DFT results

PBEsol on HSE06 geometries run on zinc-blende GaP (space group F-43m), Si on Ga's site next to a vacancy of P, charge +1, spin 1/2, about Cs symmetry, nucleus: P with 4 Ga at 2.35 to 2.38 Å, 5.89 Å from the atom with the most spin, mean of 2 alike (remark: this charge is never the stable one; the isotropic part lacks core polarization; in a test radical the isotropic part was over 25% off the all-electron value) finished: isotropic ³¹P hyperfine coupling a = 76.4 MHz, axial ³¹P hyperfine coupling b (A∥ = a + 2b) = 13.6 MHz